Ni at the Σ9 (114)[1$\bar{1}$0] symmetric tilt grain boundary in bcc Mo, substituting for Mo, 2.37 solute atoms per nm² by LAK + Landauer transport (remark: the same calculation in r2SCAN missed its lab check on pure metals' clean boundaries; may not be converged) -> specific resistance added to the clean boundary's -0.026 fΩ m², specific resistance 0.930 fΩ m², mean electron reflection probability 52.4 %, Landauer conductance per area 0.5637 ×10¹⁵ S/m²
zinc-blende gallium antimonide (F$\bar{4}$3m), Ta interstitial (Ta$_{\mathrm{i}}$) by r2SCAN+rVV10 with HSE06 band edges (remark: an unsure finite-size correction; a lower state may be missing) -> zero phonon line (hole capture at charge +1) 0.44 eV, relaxation energy (hole capture at charge +1) 0.17 eV, mean phonon energy (hole capture at charge +1) 17 meV, lower bound on the Huang Rhys factor (hole capture at charge +1) 10.3, classical barrier to nonradiative capture (hole capture at charge +1) 0.10 eV, emission width at 300 K (hole capture at charge +1) 0.23 eV
bare W(110) surface, reaction thiophene → C4H4S* (with its ring open), 1.13 nm² cell by RPBE//r2SCAN+rVV10 (remark: not checked against measurements) -> reaction energy (from the separated reactants to the adsorbed products) -2.71 eV
gaseous GaH2F by r2SCAN+rVV10 -> dimerisation energy (per dimer, negative if bound) -1.85 eV
4H-silicon carbide (P6$_3$mc), H interstitial (H$_{\mathrm{i}}$) by DD-RSH-CAM (remark: a lower state may be missing; this method missed its lab check) -> highest stable charge 1 e, lowest stable charge -1 e
the aqueous cleavage of the Si-N bond of Si(OH)3-NH2 (a cluster model of silicon nitride) by H3PO4 with H3O⁺, 3 further explicit waters, etchant at 1 mol/L, its parts already together, associative path by r2SCAN-D4/SMD//B3LYP-D4 (remark: this method missed its lab check; the change with temperature is unreliable; ωB97M-V's Si-N barriers are far below those from measured etch rates) -> log10 of the Eyring rate per bond in s⁻¹ (80 °C, 1 mol/L of preassociated etchant) 9.5, log10 of the Eyring rate per bond in s⁻¹ (160 °C, 1 mol/L of preassociated etchant) 10.4
N-doped amorphous Ga-Zn-O (one N_O, Ga:Zn = 5:1), at an O site originally bonded to Ga at 1.86 Å, Ga at 1.89 Å, Ga at 1.98 Å by HSE06 (relaxed in HSE06) (remark: a learned potential made the glass; not checked against measurements, and a related check on crystals missed; one site in one model; may include the glass's own relaxation) -> transition level below conduction band (+1/0) 1.92 eV, transition level below conduction band (0/-1) 1.64 eV, transition level above valence band (+1/-1) 1.56 eV, transition level above valence band (+1/0) 1.42 eV, transition level above valence band (0/-1) 1.70 eV
5-atom Ni cluster on a single sheet of h-BN, lowest flat-lying form by r2SCAN+rVV10 -> shortest Ni-Ni distance within the cluster 2.25 Å, shortest distance to a surface N atom 2.05 Å, net Bader charge on the cluster 0.36 e, net Hirshfeld spin moment on the cluster 4.1 μB, adhesion energy against the free cluster frozen in this shape (positive if bound) 1.10 eV
the gas-phase dissociative ionization e⁻ + CI3 → CI2⁺ + I + 2 e⁻ by PBE0-D3(BJ)//ωB97X-D3(BJ) (remark: not checked against measurements) -> thermochemical threshold energy at 0 K 10.10 eV
gas-phase reaction SeMe(NCO) → SeMe + NCO by PBE0-D3(BJ) -> Se-N distance to the leaving ligand in the reactant 1.837 Å, total Wiberg-Mayer bond order to the leaving ligand 0.85, relaxed force constant of the bond that breaks 281 N/m, Bader charge on the leaving ligand in the reactant -0.52 e, electronic dissociation energy to unrelaxed fragments 282 kJ/mol
the gas-phase ion-pair formation e⁻ + ZnHCl → ZnCl⁺ + H⁻ + e⁻ by CCSD(T)//ωB97X-D3(BJ) (remark: not checked against measurements) -> thermochemical threshold energy at 0 K 11.58 eV
cleavage of free HfCl$_3$(NH$_3$)⁺ into HfCl$_2$(NH$_3$) and Cl with the charge retained on the Cl fragment by ωB97M-V//ωB97X-D3(BJ) (remark: not checked against measurements; spin-contaminated) -> dissociation energy at 0 K 12.44 eV
wurtzite AlN (P63mc), interstitial Si by HSE (remark: a lower state may be missing; the guest may have taken a host atom's site; the host's gap may be too narrow; this method missed its lab check) -> transition level above valence band (+4/+2) 2.25 eV, transition level below conduction band (+4/+2) 3.34 eV
amorphous InGaO_x (In/Ga = 1/2), In atom (neighbours O at 2.10, 2.15, 2.15, 2.16 and 2.28 Å; nearest metal Ga at 3.01 Å; 2.02 Å from the defect) at an O vacancy (charge +1; the missing O was bonded to 2 In and 2 Ga; nearest metals Ga at 1.7 Å, In at 2.0 Å, In at 2.4 Å, Ga at 2.5 Å and Ga at 3.4 Å) by r²SCAN (remark: a learned potential made the glass; this form is never the stable one in HSE06) -> net s spin on the atom (in its PAW sphere) 0.038 electrons, net p spin on the atom (in its PAW sphere) 0.041 electrons, net d spin on the atom (in its PAW sphere) 0.016 electrons
bare (100) face of TiN, reaction [C5H4N]* + Ru(chd)(CO)3 → [C5H4N]Ru(chd)(CO)2* + CO (Ru(chd)(CO)3 = tricarbonyl(1,3-cyclohexadiene)ruthenium) at a full inhibitor layer of pyridine (bound by pyridine → C5H4N* + ½ H2; 4.5 per nm²), less one molecule per cell,, 1.78 nm² cell, gas at 10 Pa by transition-state theory on optB88-vdW//r2SCAN+rVV10 (remark: not checked against measurements; a by-product's leaving isn't counted; a spectator ligand has slipped on or left its metal; from a constrained structure, not a true saddle; other bonds change too; with estimated vibrations) -> log10 of the net rate per site in s⁻¹, ignoring competing reactions (150 °C) -25.5, log10 of the net rate per site in s⁻¹, ignoring competing reactions (250 °C) -21.2, log10 of the net rate per site in s⁻¹, ignoring competing reactions (350 °C) -18.2
ZrO$_2$ (polar orthorhombic, No. 29) doped with Sr and Mo on 3.12% and 3.12% of the cation sites respectively, stress-free, one quasi-random Zr30SrMoO64 cell, single domain, axis 1 the long one and 3 along the polarization as counted from fluorite by HSE (remark: not checked against measurements) -> piezoelectric constant d33 -2.4 pm/V, piezoelectric constant d31 -10.1 pm/V, piezoelectric constant d32 -2.1 pm/V, piezoelectric constant d15 -8.6 pm/V, piezoelectric constant d24 7.2 pm/V, piezoelectric constant d33,f of a clamped film (along c) -4.87 pm/V
a (001) superlattice of rutile TiO2 and SnO2, 3 and 3 cation planes in turn, stress-free, space group Amm2, the ideal rutile cell's axes a ≤ b, single domain at 0 K and fixed strain by r2SCAN+rVV10 with PBEsol's Born charges and ε∞ (remark: this method missed its lab check; the cell is polar, so this may be a frozen ferroelectric's response; undoped rutile TiO2 comes out much too soft) -> mean static permittivity 59.6, static permittivity normal to the layers 24.7, static permittivity along a 77.1, static permittivity along b 77.1, static permittivity along c 24.7
reduced-density amorphous InGaZnO$_4$ (ρ = 4.75 g cm⁻³), O atom (bonded to 1 In, 1 Ga and 1 Zn; 3.06 Å from the defect) at an O vacancy holding one H (charge +1; as H on metal; the missing O was bonded to 2 In and 1 Zn; nearest metals In at 2.1 Å, Zn at 2.5 Å, In at 2.6 Å, Zn at 2.9 Å and Zn at 3.7 Å) by r²SCAN (remark: not checked against measurements; a learned potential made the glass; without the cell's charged background, about 0.2 eV higher per unit of positive charge; with the core hole its sign may differ) -> initial-state O 1s binding-energy shift (relative to its element's mean in the defect-free film) 0.42 eV, initial-state O 1s binding-energy shift (relative to the same atom without the defect) 0.03 eV
the gas-phase dissociative ionization e⁻ + Si(CH2tBu)F3 → SiF3⁺ + CH2tBu + 2 e⁻ by ωB97M-V//ωB97X-D3(BJ) (remark: not checked against measurements) -> thermochemical threshold energy at 0 K 13.32 eV
AlMe2Cl adsorbed on bare Ge(111), with adatoms and rest atoms (2×2), coverage 0.60 per nm², intact by r2SCAN+rVV10 (remark: this method missed its lab check) -> adsorption energy (against half a free [AlMe2Cl]2 molecule) -0.42 eV
Ga$_2$O$_3$ (amorphous), O atom (neighbours Ga at 1.86 Å (which has 5 O), Ga at 1.89 Å (4 O), Ga at 1.91 Å (5 O); 2.31 Å from the defect) at an O vacancy (charge +2; the missing O was bonded to 4 Ga; nearest metals Ga at 1.9 Å, Ga at 2.1 Å, Ga at 2.4 Å, Ga at 2.6 Å and Ga at 3.1 Å), 1 eV broadening, energy scale calibrated to ZnO's measured peak by r2SCAN with half a core hole (remark: not checked against measurements; a learned potential made the glass) -> peak cross-section of the O K-edge absorption (1st of 3 peaks) 1.27 Mb, peak cross-section of the O K-edge absorption (2nd of 3 peaks) 1.13 Mb, peak cross-section of the O K-edge absorption (3rd of 3 peaks) 0.51 Mb
[Ir(H$_2$O)$_6$]³⁺(aq) ⇌ [Ir(OH)(H$_2$O)$_5$]²⁺(aq) + H⁺(aq) by PBE0-D3(BJ)/SMD//B3LYP-D4 with 12 explicit outer waters (remark: the same calculation in ωB97M-V/SMD missed its lab check; the method's mean absolute error on like measurements is 2.2 log units) -> pKa at 25 °C 1.6
α-gallium(III) nitride, vacancy on the N sublattice (V$_{\mathrm{N}}$), net spin 1 μB at charge +2 and 0 μB at charge +1 by r²SCAN (remark: one charge is never the lowest (negative U); one charge would lose its carrier to a band) -> mass-weighted displacement ΔQ between the charge states (+2/+1) 3.35 amu^½ Å, largest displacement of an atom between the charge states (+2/+1) 0.21 Å
bare (110) face of RuAl, surface Ru atom (bonded to 6 Al and 4 Ru, and to Cl of the adsorbate; 0.1 Å above the adsorbate-free surface's top heavy atom; one of 3 alike) beside reacted TaCl5 (split into Cl4Ta (on Al and Ru) and Cl (on Al and Ru)), coverage 1.00 per nm² by r2SCAN ΔSCF on r2SCAN+rVV10 geometries (remark: its lab check passed, but had no case like this; its calibration, in a metal, may not carry over; other products may be lower) -> core-level Ru 3d5/2 binding energy (from the Fermi level, calibrated to one measured line) 278.69 eV
HF-promoted Si–N hydrolysis of the silicon nitride model cluster Si(NH$_2$)$_3$-NHSiH$_3$ in water, 3 further explicit waters, etchant at 1 mol/L, associative path by ωB97M-V/SMD//B3LYP-D4 (remark: this method missed its lab check) -> Gibbs energy of the fourth transition state relative to the separated reactants (Si-N breaks, 25 °C) -11.2 kJ/mol, Gibbs energy of the product complex relative to the separated reactants (25 °C) -84.7 kJ/mol
bare Ir(111), Zr atom (bonded to 4 Cl, and to 2 Ir of the surface) of intact adsorbed ZrCl4, coverage 0.98 per nm² by r2SCAN on r2SCAN+rVV10 geometries -> Bader charge of Zr (ground state) 2.13 e, Bader charge of Zr (with the core hole, counting its charge) 1.87 e, adsorbate's gain of Bader electrons with the core hole (which overstates the charge transfer) 1.05
wurtzite AlN co-doped with Mg (16.7% of cation sites) and Ta (8.33% of cation sites), (0001) film at -3% biaxial strain, one quasi-random Al36Mg8Ta4N48 cell, uniform polarization reversal through the layered hexagonal structure by r2SCAN+rVV10 (remark: this method missed its lab check; real films switch at far lower fields) -> intrinsic coercive field from the path's steepest slope (forward) 44.3 MV/cm, intrinsic coercive field from the path's steepest slope (backward) 42.7 MV/cm
the first transition state in the aqueous cleavage of the Ge-Si bond of Ge(OH)3-SiH3 (a cluster model of SiGe) by F⁻, 3 further explicit waters, etchant at 1 mol/L, associative path; at this point: Ge-F forms by ωB97M-V/SMD//B3LYP-D4 -> Ge-Si Wiberg bond order (bond to the leaving group) 0.92, intrinsic atomic orbital charge on the central Ge 1.31 e, intrinsic atomic orbital charge on the leaving Si 0.45 e, Ge-F Wiberg bond order (forming bond) 0.14
rutile TiO$_2$ codoped with 1 Al_Ti and 1 Ta_Ti per 8 f.u., lowest arrangement found, (110) film at -2% biaxial strain, space group Cm, the ideal rutile cell's axes a ≤ b by r2SCAN+rVV10 (remark: not checked against measurements; for one orientation of the dopants; the cell is polar, so this may be a frozen ferroelectric's response; undoped rutile TiO2 comes out much too soft; includes local shifts around the defects) -> ionic polarization from formal charges 4.6 μC/cm²
acetic acid adsorbed on Si(100)-(2×1), with one H on each dimer atom, coverage 0.85 per nm², intact by rev-vdW-DF2//r2SCAN+rVV10 (remark: not checked against measurements; at best metastable, as a reacted form is lower in r2SCAN+rVV10) -> adsorption energy (negative if bound) -0.32 eV
F-covered monoclinic ZrO$_2$($\bar{1}$11), 18.0 F atoms/nm², ligand transfer F* + BCl3 → Cl* + BFCl2, which hands Cl to a top Zr atom (originally bonded to 5 F and 3 O; already with 2 Cl in place of as many F), 1.33 nm² cell by transition-state theory on RPBE//r2SCAN+rVV10 (remark: r2SCAN+rVV10 missed its lab check on barriers; a surface atom is also pulled from its site; the starting surface has a lower form; the surface is metastable, as it has a lower form) -> log10 of the rate of crossing the barrier in s⁻¹ (from the gas at 1 Torr, per free site, 150 °C) -10.0, log10 of the rate of crossing the barrier in s⁻¹ (from the gas at 1 Torr, per free site, 250 °C) -7.9, log10 of the rate of crossing the barrier in s⁻¹ (from the gas at 1 Torr, per free site, 350 °C) -6.5
gas-phase dissociation GeCp(OH)⁺ (rearranged) → GeCp⁺ + OH by ωB97M-V//ωB97X-D3(BJ) (remark: not checked against measurements) -> dissociation energy at 0 K 1.11 eV